Simulation summary

[HSE06] Li5BrCl4 in C2/m: theoretical bandgap = 6.81 eV
[r2SCAN+rVV10] Li2TlReBr8 in P-1: effective mass of holes at 2° to the c-axis = 0.19 m_0, hole effective mass along a direction 14° from [1−10] = 3.1 m_0
[r2SCAN] TiSiSe in P4/nmm: enthalpy of formation = -0.94 eV/atom
[r2SCAN] CoCr2Se3S in Cm: magnitude of e²qQ/h at the S site = 4.48 MHz, highest S NQR frequency = 2.33 MHz